{"compound": "Ru3Nb2Ge2", "space_group": "R3m, rhombohedral", "method": "r2SCAN", "electron density-of-states effective mass [m0]": 0.71, "300 K effective density of conduction-band states N_C [per cm³]": 1.5e+19, "gap to the next-higher conduction band [eV]": 0.89, "effective mass of holes [m0]": 0.61, "hole DOS mass m_dh [m0]": 1.4, "valence band effective density of states N_v at 300 K [per cm³]": 4.3e+19}
{"compound": "AlPTe4", "space_group": "P-42c", "method": "r²SCAN+rVV10", "electron density-of-states effective mass [m0]": 0.49, "300 K effective density of conduction-band states N_C [per cm³]": 8.6e+18, "gap to the next-higher conduction band [eV]": 1.12, "effective mass of holes [m0]": 0.77, "hole DOS mass m_dh [m0]": 1.1, "valence band effective density of states N_v at 300 K [per cm³]": 2.8e+19}
{"compound": "K2Zn(SeO4)2·6H2O", "space_group": "P21/c", "method": "r2SCAN", "electron density-of-states effective mass [m0]": 0.60, "300 K effective density of conduction-band states N_C [per cm³]": 1.2e+19, "gap to the next-higher conduction band [eV]": 0.62, "effective mass of holes [m0]": 8.9, "hole DOS mass m_dh [m0]": 6.9, "valence band effective density of states N_v at 300 K [per cm³]": 4.6e+20}
{"compound": "Cu2AgTeO6", "space_group": "C2/c, monoclinic", "method": "r2SCAN", "electron density-of-states effective mass [m0]": 6.0, "300 K effective density of conduction-band states N_C [per cm³]": 3.6e+20, "energy separation to the next conduction band of the same spin [eV]": 0.04, "effective mass of holes [m0]": 5.2, "hole DOS mass m_dh [m0]": 8.5, "valence band effective density of states N_v at 300 K [per cm³]": 6.2e+20}
{"compound": "TaRb2SCl5", "space_group": "I4mm, tetragonal", "method": "r²SCAN+rVV10", "electron density-of-states effective mass [m0]": 4.0, "300 K effective density of conduction-band states N_C [per cm³]": 2e+20, "gap to the next-higher conduction band [eV]": 0.53, "effective mass of holes [m0]": 1.9, "hole DOS mass m_dh [m0]": 4.2, "valence band effective density of states N_v at 300 K [per cm³]": 2.1e+20}
{"compound": "NiVF6", "space_group": "P-1", "method": "r²SCAN+U", "electron density-of-states effective mass [m0]": 22, "300 K effective density of conduction-band states N_C [per cm³]": 2.5e+21, "energy separation to the next conduction band of the same spin [eV]": 0.00, "effective mass of holes [m0]": 20, "hole DOS mass m_dh [m0]": 12, "valence band effective density of states N_v at 300 K [per cm³]": 1e+21}
{"compound": "CaHCl2", "space_group": "C2/m, monoclinic", "method": "r²SCAN+rVV10", "electron density-of-states effective mass [m0]": 2.3, "300 K effective density of conduction-band states N_C [per cm³]": 8.8e+19, "gap to the next-higher conduction band [eV]": 0.13, "effective mass of holes [m0]": 3.4, "hole DOS mass m_dh [m0]": 5.9, "valence band effective density of states N_v at 300 K [per cm³]": 3.6e+20}
{"compound": "Ga3LiFr2F12", "space_group": "R-3m, rhombohedral", "method": "r2SCAN", "electron density-of-states effective mass [m0]": 0.50, "300 K effective density of conduction-band states N_C [per cm³]": 8.9e+18, "gap to the next-higher conduction band [eV]": 3.32, "effective mass of holes [m0]": 11, "hole DOS mass m_dh [m0]": 21, "valence band effective density of states N_v at 300 K [per cm³]": 2.4e+21}
{"compound": "C2H8NO3P", "space_group": "P212121", "method": "r²SCAN+rVV10", "electron density-of-states effective mass [m0]": 1.1, "300 K effective density of conduction-band states N_C [per cm³]": 3e+19, "gap to the next-higher conduction band [eV]": 0.45, "effective mass of holes [m0]": 6.2, "hole DOS mass m_dh [m0]": 7.2, "valence band effective density of states N_v at 300 K [per cm³]": 4.8e+20}
{"compound": "NaAg5Cl6", "space_group": "C2/m", "method": "r2SCAN", "electron density-of-states effective mass [m0]": 0.31, "300 K effective density of conduction-band states N_C [per cm³]": 4.4e+18, "gap to the next-higher conduction band [eV]": 2.75, "effective mass of holes [m0]": 1.5, "hole DOS mass m_dh [m0]": 4.7, "valence band effective density of states N_v at 300 K [per cm³]": 2.6e+20}
{"compound": "Pb9TiO11", "space_group": "P4", "method": "r²SCAN+rVV10", "electron density-of-states effective mass [m0]": 0.77, "300 K effective density of conduction-band states N_C [per cm³]": 1.7e+19, "gap to the next-higher conduction band [eV]": 0.00, "effective mass of holes [m0]": 2.2, "hole DOS mass m_dh [m0]": 3.1, "valence band effective density of states N_v at 300 K [per cm³]": 1.4e+20}
{"compound": "BaCa3C4O12", "space_group": "R32, rhombohedral", "method": "r2SCAN", "electron density-of-states effective mass [m0]": 2.6, "300 K effective density of conduction-band states N_C [per cm³]": 1.1e+20, "gap to the next-higher conduction band [eV]": 0.14, "effective mass of holes [m0]": 5.3, "hole DOS mass m_dh [m0]": 4.3, "valence band effective density of states N_v at 300 K [per cm³]": 2.2e+20}
{"compound": "WSr4N4Cl2", "space_group": "P2_1/m, monoclinic", "method": "r2SCAN", "electron density-of-states effective mass [m0]": 0.55, "300 K effective density of conduction-band states N_C [per cm³]": 1e+19, "gap to the next-higher conduction band [eV]": 0.58, "effective mass of holes [m0]": 2.3, "hole DOS mass m_dh [m0]": 4.2, "valence band effective density of states N_v at 300 K [per cm³]": 2.1e+20}
{"compound": "AcPdTaO6", "space_group": "P-31c", "method": "r2SCAN", "electron density-of-states effective mass [m0]": 9.3, "300 K effective density of conduction-band states N_C [per cm³]": 7.2e+20, "gap to the next-higher conduction band [eV]": 0.00, "effective mass of holes [m0]": 2.8, "hole DOS mass m_dh [m0]": 5.9, "valence band effective density of states N_v at 300 K [per cm³]": 3.6e+20}
{"compound": "Li3LaAs2", "space_group": "P-3m1", "method": "r2SCAN", "electron density-of-states effective mass [m0]": 0.99, "300 K effective density of conduction-band states N_C [per cm³]": 2.5e+19, "gap to the next-higher conduction band [eV]": 1.42, "effective mass of holes [m0]": 0.53, "hole DOS mass m_dh [m0]": 1.7, "valence band effective density of states N_v at 300 K [per cm³]": 5.6e+19}
{"compound": "bismuth oxytelluride", "space_group": "I4/mmm, tetragonal", "method": "r2SCAN", "electron density-of-states effective mass [m0]": 0.32, "300 K effective density of conduction-band states N_C [per cm³]": 4.6e+18, "gap to the next-higher conduction band [eV]": 2.12, "effective mass of holes [m0]": 0.37, "hole DOS mass m_dh [m0]": 2.3, "valence band effective density of states N_v at 300 K [per cm³]": 9e+19}